Compound & Space group & System & Method & Remark & Defect-induced thermal resistivity at 300 K [m K/kW] \\
\hline
beta-Si₃N₄ & P6₃/m, No. 176 & P-on-Si substitution (P_Si), 1E20 defects/cm3 of charge -3, P shifted off its lattice site (interstitial-like, adjacent vacancy), no phonon scattering by carriers, direction-averaged & HSE06 (partly with r2SCAN force constants) + T-matrix and Boltzmann transport & the same calculation in r2SCAN missed its lab check on dopants that give free carriers; the defect's scattering is probably a little low; may not be converged in the phonon mesh; this method makes the pure crystal's conductivity far too high & 7.2 \\